Calculated properties

Formula, Space group, System, Method, Remark, Result
bare Ru(0001), -, "C atom (bonded to H, N and 2 C; C-N 1.44 Å, C-C 1.52 Å) of intact adsorbed SiH3(NiPr2), coverage 0.99 per nm²", RPBE ΔSCF on r2SCAN+rVV10 geometries, "not checked against measurements; at best metastable, as a reacted form is lower", "core-level C 1s binding-energy shift (relative to C bonded to H, N and 2 C in gaseous SiH3(NiPr2), after adding the adsorbate-free surface's work function) -1.07 eV"
"hydroxylated monoclinic HfO2(-111) surface (2.3 terminal OH/nm², 2.3 bridging OH/nm²)", -, "C atom (in C4H13HfN2O; bonded to 3 H and N; one of 4 alike) of the adsorbed product of the step O-Hf(NMe2)3* + H2O → O-Hf(NMe2)2(OH)* + HNMe2 (earlier: Hf(NMe2)4 binds at O-H and loses NMe2 as HNMe2), coverage 0.76 per nm²", HSE06 ΔSCF on r2SCAN+rVV10 geometries, not checked against measurements; the product may have lower forms, core-level C 1s binding-energy shift (relative to C bonded to 3 H and N in gaseous Hf(NMe2)4) -0.68 eV
clean TiN(100) slab, -, "C atom (bonded to 3 H and N; one of 6 alike) of intact adsorbed ZrCp(NMe2)3, coverage 0.86 per nm²", RPBE ΔSCF on r2SCAN+rVV10 geometries, not checked against measurements, "core-level C 1s binding-energy shift (relative to C bonded to 3 H and N in gaseous ZrCp(NMe2)3, after adding the adsorbate-free surface's work function) -2.07 eV"
α-cristobalite SiO2(101) with 4.9 single silanols per nm², -, "C atom (in C13H17Hf; bonded to 3 C and Hf; one of 2 alike) of the adsorbed product of the step O-H* + Hf(MeCp)2Me(OMe) → O-Hf(MeCp)2Me* + MeOH, coverage 0.61 per nm²", PBEsol ΔSCF on r2SCAN+rVV10 geometries, not checked against measurements; the product may have lower forms, core-level C 1s binding-energy shift (relative to C bonded to 3 C and Hf in gaseous Hf(MeCp)2Me(OMe)) 0.22 eV
"p(2×2)-O/Ir(111) (0.25 ML, fcc hollow)", -, "C atom (bonded to 3 H and C; one of 2 alike) of intact adsorbed acetone, coverage 0.98 per nm²", r2SCAN ΔSCF on r2SCAN+rVV10 geometries, not checked against measurements, "core-level C 1s binding-energy shift (relative to C bonded to 3 H and C in gaseous acetone, after adding the adsorbate-free surface's work function) -0.67 eV; initial-state part of the C 1s shift (relative to C bonded to 3 H and C in gaseous acetone, after adding the adsorbate-free surface's work function) 1.53 eV; final-state (screening) part of the C 1s shift (relative to C bonded to 3 H and C in gaseous acetone, after adding the adsorbate-free surface's work function) -2.20 eV"
SiO2/4H-SiC structure (polar faces) after nitridation, -, C atom (bonded to 4 Si at 1.87 to 1.93 Å; 1.9 Å from the defect's centre; 1.3 Å into the 4H-SiC from the interface at the Si face (0001) of 4H-SiC) at a Si dangling bond (backed by three C) (charge 0; spin moment 1 μB; 0.7 Å into the 4H-SiC from the interface at the Si face (0001) of 4H-SiC) in a stack, PBEsol ΔSCF on HSE06 geometries, atoms' shifts narrowly missed their lab check; one small model of the interface; the mean of any spin-split line, core-level C 1s binding-energy shift (relative to the same atom without the defect) 0.04 eV
bare alpha-Al2O3 (0001), -, "C atom (bonded to 3 H and C; one of 4 alike) of intact adsorbed SiH3(NiPr2), coverage 0.73 per nm²", PBEsol ΔSCF on r2SCAN+rVV10 geometries, "not checked against measurements; at best metastable, as a reacted form is lower", core-level C 1s binding-energy shift (relative to C bonded to 3 H and C in gaseous SiH3(NiPr2)) -0.55 eV
uncovered (111) face of copper, -, "C atom (bonded to 3 H and Ga) of intact adsorbed GaMe, coverage 1.14 per nm²", r2SCAN ΔSCF on r2SCAN+rVV10 geometries, not checked against measurements; the hole is probably overscreened in this small cell, "core-level C 1s binding-energy shift (relative to C bonded to 3 H and Ga in gaseous GaMe, after adding the adsorbate-free surface's work function) -0.60 eV; final-state (screening) part of the C 1s shift (relative to C bonded to 3 H and Ga in gaseous GaMe, after adding the adsorbate-free surface's work function) -2.09 eV"
hydroxylated m-ZrO2(-111) at a bridging OH coverage of 4.5 nm⁻², -, "C atom (bonded to 3 H and Si; one of 2 alike) of intact adsorbed SiMe2(NMe2)2, coverage 0.75 per nm²", HSE06 ΔSCF on r2SCAN+rVV10 geometries, not checked against measurements; a bond of the surface opens, core-level C 1s binding-energy shift (relative to C bonded to 3 H and Si in gaseous SiMe2(NMe2)2) 0.01 eV
pristine surface of amorphous InGaZnO4, -, "C atom (bonded to 3 H and N; one of 4 alike) of intact adsorbed SiMe2(NMe2)2, coverage 0.86 per nm²", r2SCAN ΔSCF on r2SCAN+rVV10 geometries, "not checked against measurements; one small patch, and a learned potential made the glass", core-level C 1s binding-energy shift (relative to C bonded to 3 H and N in gaseous SiMe2(NMe2)2) 0.93 eV; initial-state part of the C 1s shift (relative to C bonded to 3 H and N in gaseous SiMe2(NMe2)2) 2.10 eV; final-state (screening) part of the C 1s shift (relative to C bonded to 3 H and N in gaseous SiMe2(NMe2)2) -1.17 eV
cubic diamond (C), -, "substitutional N impurity, charge -1, atom: C with 3 C at 1.45 to 1.46 Å, 2.2 Å from the defect", HSE06 ΔSCF on r2SCAN geometries, such values missed their lab check, core-level C 1s binding-energy shift (relative to the perfect crystal) -5.17 eV
uncovered (110) face of molybdenum, -, "C atom (bonded to H and 2 C, and to Mo of the surface; C-C 1.43 to 1.45 Å, C-surface Mo 2.53 Å; one of 3 alike) of intact adsorbed benzaldehyde, coverage 0.89 per nm²", RPBE ΔSCF on r2SCAN+rVV10 geometries, not checked against measurements, "core-level C 1s binding-energy shift (relative to C bonded to H and 2 C in gaseous benzaldehyde, 1.38 and 1.40 Å from its heavy neighbours, after adding the adsorbate-free surface's work function) -1.47 eV"
clean MgO(100) slab, -, "C atom (bonded to 3 H and N; one of 6 alike) of intact adsorbed ZrCp(NMe2)3, coverage 0.71 per nm²", HSE06 ΔSCF on r2SCAN+rVV10 geometries, not checked against measurements; a bond of the surface opens, core-level C 1s binding-energy shift (relative to C bonded to 3 H and N in gaseous ZrCp(NMe2)3) -0.63 eV
"bare Si(100), with buckled dimers (p(2×2))", -, "C atom (bonded to 3 H and Si; one of 3 alike) of intact adsorbed SiMe3(OMe), coverage 0.85 per nm²", PBEsol ΔSCF on r2SCAN+rVV10 geometries, "not checked against measurements; at best metastable, as a reacted form is lower", core-level C 1s binding-energy shift (relative to C bonded to 3 H and Si in gaseous SiMe3(OMe)) -0.27 eV
uncovered (110) face of tungsten, -, "C atom (in C6H6N; bonded to H and 2 C, and to 2 W of the surface) of the adsorbed product of the step aniline → NHPh* + H* (aniline dissociates at a bond to H), coverage 0.88 per nm²", PBEsol ΔSCF on r2SCAN+rVV10 geometries, not checked against measurements; the product may have lower forms, "core-level C 1s binding-energy shift (relative to C bonded to H and 2 C in gaseous aniline, 1.39 and 1.40 Å from its heavy neighbours, after adding the adsorbate-free surface's work function) -0.44 eV"
pristine (010) facet of Pnma NiSi (smallest lattice constant b), -, "C atom (bonded to 3 H and N; one of 2 alike) of intact adsorbed HNMe2, coverage 0.89 per nm²", PBEsol ΔSCF on r2SCAN+rVV10 geometries, "not checked against measurements; the thin slab distorts; the surface is metastable, as it has a lower form", "core-level C 1s binding-energy shift (relative to C bonded to 3 H and N in gaseous HNMe2, after adding the adsorbate-free surface's work function) -0.44 eV"
bare Ge(100) p(2×2) surface with tilted dimers, -, "C atom (in CH3; bonded to 3 H, and to Ge of the surface) of reacted AlMe3 (split into C2H6Al (on Ge) and CH3 (on Ge)), coverage 0.78 per nm²", PBEsol ΔSCF on r2SCAN+rVV10 geometries, not checked against measurements; other products may be lower, core-level C 1s binding-energy shift (relative to C bonded to 3 H and Al in gaseous AlMe3) -0.95 eV
4H-SiC, "P63mc, No. 186", "C-site Cl, 4H polytype, charge +3, on the C site with 4 Si at 1.89 Å, atom: C with 4 Si at 1.82 to 1.91 Å, 3.2 Å from the defect", HSE06 ΔSCF on r2SCAN geometries, such values missed their lab check, core-level C 1s binding-energy shift (relative to the same site in the perfect crystal) 1.39 eV; core-level C 1s binding-energy shift (relative to the mean over C's sites in the perfect crystal) 1.36 eV
hydroxylated wz-ZnO(0001) (5.6 μ-OH nm⁻²), -, "C atom (in C2F3O2; bonded to 2 O and C) of the adsorbed product of the step OH* + CF3COOH → O2CCF3* + H2O, coverage 0.92 per nm²", r2SCAN ΔSCF on r2SCAN+rVV10 geometries, "not checked against measurements; the slab has an unscreened polarization field; the product may have lower forms; less sure, as electrons probably drifted into a level that the hole pulls down", core-level C 1s binding-energy shift (relative to C bonded to 2 O and C in gaseous CF3COOH) -4.24 eV; final-state (screening) part of the C 1s shift (relative to C bonded to 2 O and C in gaseous CF3COOH) -2.29 eV
clean RuAl(110) slab, -, "C atom (bonded to 3 H and C; one of 3 alike) of intact adsorbed AlEt3, coverage 1.00 per nm²", PBEsol ΔSCF on r2SCAN+rVV10 geometries, not checked against measurements, "core-level C 1s binding-energy shift (relative to C bonded to 3 H and C in gaseous AlEt3, after adding the adsorbate-free surface's work function) -1.45 eV"
"bare CoSi2(111), ending in a Si-Co-Si trilayer", -, "C atom (bonded to H and 2 C, and to Si and Co of the surface; one of 6 alike) of intact adsorbed benzene, coverage 0.91 per nm²", r2SCAN ΔSCF on r2SCAN+rVV10 geometries, not checked against measurements, "core-level C 1s binding-energy shift (relative to C bonded to H and 2 C in gaseous C6H6, after adding the adsorbate-free surface's work function) -0.21 eV; initial-state part of the C 1s shift (relative to C bonded to H and 2 C in gaseous C6H6, after adding the adsorbate-free surface's work function) 2.77 eV; final-state (screening) part of the C 1s shift (relative to C bonded to H and 2 C in gaseous C6H6, after adding the adsorbate-free surface's work function) -2.98 eV"
"hydroxylated anatase TiO2(001), with 4.7 terminal OH per nm²", -, "C atom (bonded to 3 H and Si; one of 3 alike) of intact adsorbed SiMe3(NMe2), coverage 0.78 per nm²", r2SCAN ΔSCF on r2SCAN+rVV10 geometries, "not checked against measurements; the real surface's full reconstruction is left out; at best metastable, as a reacted form is lower", core-level C 1s binding-energy shift (relative to C bonded to 3 H and Si in gaseous SiMe3(NMe2)) -0.41 eV; initial-state part of the C 1s shift (relative to C bonded to 3 H and Si in gaseous SiMe3(NMe2)) 0.78 eV; final-state (screening) part of the C 1s shift (relative to C bonded to 3 H and Si in gaseous SiMe3(NMe2)) -1.19 eV